orthorhombic Ti3Nb2VGeSi2 [Amm2] by PET-MAD-S 1.6 (machine-learned potential) => lowest optical phonon at the zone centre (negative if imaginary) 125.3 cm⁻¹